NaTlS3 in Cm, P_{S} (next to 2 S), 1 in 18; r2SCAN; energy of substitution: 0.00 eV
YInSn(11-20) surface in P3m1, 11.4 Å film; TASK; workfunction: 3.72 eV
Co2Cu2Al in R-3m; PBEsol (remark: without LO-TO splitting); highest Γ-point phonon frequency: 403 cm^-1
Ca4PtAu in P4/mmm, (101) surface, 4.0 Å film; r2SCAN+D3(BJ); surface energy γ: 0.65 J m-2
FeAs4 in C2/m, S_{As} (next to 3 As and 1 Fe), 1 in 24; PBEsol (remark: doubtful: the reference from which the result counts may be unsound); energy of substitution: 0.28 eV
Pt4Cu3Sn(100) surface in I4/mmm, 10.0 Å film; PBEsol; workfunction: 4.98 eV
IrRh2(001) surface in I41/amd, 11.4 Å film; optB88-vdW (remark: doubtful: it includes the strain energy of another functional's geometry); surface energy γ: 3.06 J m-2
YLu3Sc4In2N10 in C2; MACE-MPA-0 (machine-learned potential); modulus of rigidity (Hill average): 133.1 GPa; Young's modulus (Voigt–Reuss–Hill average): 321.4 GPa; highest Γ-point phonon frequency of the simulation cell: 603.6 cm^-1; alloy formation enthalpy from the C2 parent compounds Y2Sc2InN5 and Lu2Sc2InN5: 1.261 meV/atom; isotropic Poisson ratio (VRH): 0.208; longitudinal sound velocity v_l (polycrystalline): 6.857 km/s